First-principles data

low-density amorphous structure of InGaZnO<sub>4</sub> at 5.24 grams per cubic centimetre, O atom (neighbours Ga at 1.81 Å (which has 4 O), Ga at 1.86 Å (4 O), Zn at 2.00 Å (4 O)), defect-free, melt-quenched sample 8, broadened by 1 eV, energy scale aligned to the experimental peak of ZnO / r2SCAN with half a core hole (remark: such values missed their lab check; a learned potential made the glass) / E<sub>onset</sub> (O K-edge, σ = 0.25 Mb): 532.91 eV / O K-edge absorption centroid position in the 528–548 eV window: 539.19 eV / O K-edge XAS peak position (1st of 2 peaks): 535.5 eV / energy position of oxygen K-edge XANES peak 2 of 2: 538.9 eV
hydroxyl-terminated α-Al<sub>2</sub>O<sub>3</sub>(0001) (15.3 μ-OH/nm²), band of the O-H stretch of weakly hydrogen-bonded OH bonded to two Al (the higher in wavenumber of 2 such; one mode per cell) at the reacting site before the step O-SiMe3* + ZnEt2 → O-ZnEt* + SiMe3Et (earlier: SiMe3(NMe2) binds at O-H and loses NMe2 as HNMe2), A<sub>cell</sub> = 1.4 nm² / r2SCAN+rVV10 / bond length averaged over the stretching bonds: 0.955 angstrom / Cartesian force constant of the bonded pair projected onto the bond axis: 51.3 eV/Å² / d<sub>HB</sub>(H···C): 2.22 angstrom
B-doped In<sub>2</sub>O<sub>3</sub> (Ia-3, 6.25% of In sites substituted, 1.9×10²¹ cm⁻³), ordered array of neutral impurities, 6 nearest-neighbor O, pure host's r2SCAN lattice, local symmetry 1, spin-orbit coupling neglected / HSE06 on r2SCAN geometries (remark: not checked against measurements; another form is close in energy, and other methods may prefer it) / number of free carriers each dopant contributes to the host bands: 0.00
TiN [Fm-3m], ordered alloy with C on 1 of 8 N sites, neutral Ti8N7C cell of symmetry Fm-3m / r2SCAN / average lattice parameter a referred to the host unit cell: 4.243 angstrom
ZB InAs, substitutional Cd impurity at the In site, charge state -1, free-carrier scattering neglected, defect concentration 1 × 10²⁰ cm⁻³ / HSE06 (partly with r2SCAN force constants) + T-matrix and Boltzmann transport (remark: the same calculation in r2SCAN missed its lab check on dopants that give free carriers) / κ<sub>lat</sub> at 300 K with the defects modeled as pure mass disorder: 27.2 W/m-K
NbN [P-6m2], dissolved Ni, chemical potentials bounded by the elemental phases or spontaneous vacancy formation, competing compounds not considered / optB86b-vdW on r2SCAN geometries (remark: not checked against measurements) / Q<sub>int</sub> (equilibrium, Nb-rich, from the most stable site): 6.12 eV / Q<sub>int</sub> (equilibrium, N-rich, from the most stable site): 8.79 eV
gaseous ZnH2, name: zinc dihydride / G0W0@ωB97X-D3(BJ)//ωB97X-D3(BJ) (remark: not checked against measurements) / ionization energy of occupied level 2, counted from the highest, degenerate levels grouped: 12.6 eV / ionization energy of occupied level 3, counted from the highest, degenerate levels grouped: 17.5 eV / ionization energy of occupied level 4, counted from the highest, degenerate levels grouped: 17.7 eV
amorphous In-Ga-Zn oxide (In:Ga:Zn = 3:2:1), Ga atom (with a share of the trapped electrons; neighbours O at 1.89, 1.90 and 1.93 Å; nearest metal Zn at 2.53 Å; 1.65 Å from the defect) at an O vacancy (charge 0; the missing O was bonded to 1 In, 1 Ga and 1 Zn; nearest metals Zn at 1.5 Å, Ga at 1.7 Å, In at 2.5 Å, In at 3.1 Å and Ga at 3.4 Å) / HSE06 ΔSCF on r2SCAN geometries (remark: not checked against measurements; a learned potential made the glass) / ΔBE(Ga 2p) relative to the Ga mean in the defect-free film: -0.56 eV
monoclinic ZrO<sub>2</sub>, substitutional Ba impurity at the Zr site, charge -1, spin 1/2, about C1 symmetry, nucleus: Zr with 7 O at 2.01 to 2.74 Å, 2.74 Å from the atom with the most spin / PBEsol on HSE06 geometries (remark: this charge is never the stable one) / e²qQ/h (⁹¹Zr): 29.8 MHz / atomic spin population (Voronoi partitioning): -0.007 electrons
amorphous In-Zn oxide (In:Zn = 1:5), O atom (bonded to 1 In and 3 Zn; 3.67 Å from the defect) at interstitial H (charge +1; as a hydroxyl; nearest metals Zn at 2.2 Å, Zn at 2.3 Å, Zn at 2.5 Å, Zn at 2.8 Å and Zn at 2.9 Å) / r2SCAN (remark: not checked against measurements; a learned potential made the glass; without the cell's charged background, about 0.2 eV higher per unit of positive charge; with the core hole its sign may differ) / initial-state chemical shift of the O 1s binding energy from its mean in the defect-free film: 0.50 eV / O 1s BE shift (initial state only, same atom, defective minus pristine): 0.03 eV
CrSi<sub>2</sub>(0001) slab [P6<sub>2</sub>22], structure type C40, slab: 18.9 Å, surface cell: 1×1, relaxed, layer spacing at cleavage plane: 2.10 Å, termination: Cr + Si on each face, site: Si, depth below topmost atom: 2.18 Å / r2SCAN / outward displacement from the ideal bulk position: 0.00 angstrom / in-plane displacement from the bulk position: 0.02 angstrom / Bader charge: -0.20 e / minimum Si-Cr distance: 2.401 angstrom / local magnetic moment: 0.03 Bohr magnetons
PtAl2 [Fm-3m], free-standing 3.15 nm thick (100) film, 21 atomic layers, both faces Al-terminated, 300 K, current along [001] / RPBE on rescaled r2SCAN geometries (remark: not checked against measurements) / width-normalised Sharvin conductance G<sub>Sh</sub>/W: 31.3 G₀/nm / Sharvin conductance per unit area: 0.762 ×10¹⁵ S/m² / ballistic G/A as a fraction of the bulk value: 0.848 / σ/σ<sub>bulk</sub> (same constant τ): 0.756
fluorinated rutile GeO2(110), with 5.6 terminal F and 5.6 bridging F per nm², recoil ejection of Ge from the surface, kick along the outward normal to the Ge atom, which has 4 Ge-O and 2 Ge-F bonds to the surface and lies 1.96 Å below the highest atom, 1.07 nm² cell at 0 K, one trajectory after a recoil of 17.16 eV, the departing fragment being the kicked atoms with any ligands that hung on them, less any that have broken away / r2SCAN molecular dynamics / vertical rise of the escaping fragment at 94.39 fs: 3.55 angstrom / vertical rise of the escaping fragment at 111.81 fs: 4.09 angstrom / vertical rise of the escaping fragment at 129.59 fs: 4.51 angstrom
γ-InSe, Au interstitial / HSE06 / nearest-neighbour distance d<sub>NN</sub> of Au (neighbour: Se), charge +1: 2.41 angstrom
defective SrZrO<sub>3</sub> in the perovskite structure with 1 O vacancy and 2 Sr-site Na per 8 f.u., configuration: lowest-energy found, stress: none, space group: Pm / r2SCAN+rVV10 (remark: not checked against measurements) / O weight at the valence band maximum (VBM): 0.96 / relative contribution of Zr orbitals to the CB edge: 0.42 / relative contribution of O orbitals to the CB edge: 0.33 / relative contribution of Sr orbitals to the CB edge: 0.24
reconstructed fluorinated rutile TiO<sub>2</sub>(110) surface exposing terminal and bridging F, following replacement of 3.5 O per nm² with 2 F each, removal of one surface atom as TiF4(g), A = 1.15 nm² per surface cell / rev-vdW-DF2//r2SCAN+rVV10 (remark: not checked against measurements; a rebuilt layer, which a real surface needn't reach; an upper bound; sensitive to the slab's thickness) / removal energy at the easiest site found, with any ligands taken from the surface: 2.84 eV
Co at the Σ3 (112)[1-10] symmetric tilt grain boundary in fcc Cu, substituting for Cu, 3.19 solute atoms per nm² / PBEsol + Landauer transport (remark: the same calculation in r2SCAN missed its lab check on pure metals' clean boundaries; the solute hardly binds there; the solute's site lies off the boundary plane; the functionals differ widely on the added resistance; what a magnetic solute adds depends strongly on the functional; may not be converged) / specific resistance for spin-up electrons: 0.250 fΩ m² / spin-resolved specific resistance (spin down): 1.51 fΩ m²
baddeleyite-type HfO<sub>2</sub>, defect pair of an O-site vacancy and a substitutional Ca impurity at the Hf site, charge 0, on the O site with 3 Hf at 2.04 to 2.14 Å, atom: Hf with 6 O at 2.02 to 2.15 Å, 2.3 Å from the defect / HSE06 ΔSCF on r2SCAN geometries (remark: such values missed their lab check, which had only other elements; the frozen core may make Hf's shifts 10 to 20% too large) / Hf 4f core-level binding energy shift from the defect-free crystal: 0.30 eV
low-cristobalite SiO<sub>2</sub>(101) with 4.9 single silanol groups per square nanometre, reaction O-Co(acac)2* + H2O → O-Co(OH)(acac)* + Hacac (co-reactant's ligand exchange; following O-H* + Co(acac)3 → O-Co(acac)2* + Hacac; the grafted Co is bonded to one O and one OH of the surface), lateral cell area of 1.63 nm² / RPBE//r2SCAN+rVV10 (remark: not checked against measurements; a structure isn't fully relaxed) / adsorption energy of the reactant before it reacts (negative values mean binding): -0.54 eV / reaction energy for the lowest-energy site found, between separated reactants and separated products: 0.54 eV / E<sub>rxn</sub> with the gaseous product still adsorbed, relative to the separated reactants: 0.61 eV
hafnon (HfSiO<sub>4</sub>), substitutional Ge impurity at the Hf site, charge +1, spin 1/2, about C1 symmetry, nucleus: Ge with 6 O at 1.89 to 2.01 Å, part of the defect, 2.91 Å from the atom with the most spin / r2SCAN on HSE06 geometries (remark: the sign means little, as η is near 1) / C<sub>Q</sub>(⁷³Ge): -23.5 MHz
aqueous oxidation of the Si-Si bond of SiH(OH)-SiH2 in the ring SiH(OH)(SiH2)5 (a cluster model of amorphous silicon) by peracetic acid, 3 extra explicit H2O, [etchant] = 1 M, multistep oxidation pathway / ωB97M-V/C-PCM//B3LYP-D4 (remark: this method missed its lab check; in ωB97M-V/SMD it lies below a neighboring minimum, so is no barrier from that side) / first transition-state Gibbs energy referenced to infinitely separated reactants (silicon–oxygen bond formation and 2 hydrogen transfers, 25 °C): 75.8 kJ/mol
zinc-blende BN, defect pair of a substitutional Si impurity at the B site and a substitutional Mg impurity at the B site, charge 0, atom: Si with 4 N at 1.64 to 1.69 Å, part of the defect / PBEsol ΔSCF on r2SCAN geometries (remark: such values missed their lab check; the frozen core may make Si's shifts 10 to 20% too large) / ΔE<sub>B</sub>(Si 2p) relative to Si_B (q = +1): -0.82 eV
the aqueous cleavage of the In-As bond of In(OH)2(H2O)-AsH2 (a cluster model of InAs) by OH⁻, 2 further explicit waters, etchant at 1 mol/L, hydrolysis / LC-ωPBE-D3(BJ)/SMD//B3LYP-D4 (remark: this method missed its lab check; includes the metal's uptake of water; the metal may hold too few waters) / Gibbs energy change ΔG for forming the prereaction complex from the separated reactants at 25 °C: -42.5 kJ/mol / relative Gibbs energy of the intermediate with respect to the separated reactants, with the bond broken and no new group other than water on the metal, at 25 °C: 56.1 kJ/mol / ΔG(separated reactants → TS2) at 25 °C (H transfer): 66.7 kJ/mol / relative free energy of the product complex (PC) at 25 °C, with the sum of the isolated reactants set to zero: -2.5 kJ/mol
CoAl [Pm-3m], randomly placed Al vacancies, 6% Al-site defects, equivalent to 2.8 in every 100 lattice sites, spins initialized ferromagnetically / PBEsol / volumetric mass density: 6.31 g/cm^3 / (V − V<sub>perfect</sub>)/V<sub>perfect</sub> at equal number of lattice sites (uncertainty ≥ 0.5 pp): -1.1 %